Calculated properties

r2SCAN+U and HSE06 gives monoclinic Ba2VOF6 (Cc) (remark: signs depend on the cell's orientation) a piezoelectric constant d31 of -1.0 pC/N, a piezoelectric constant d32 of -2.9 pC/N, a piezoelectric constant d33 of 6.0 pC/N and a piezoelectric constant d35 of -8.7 pC/N.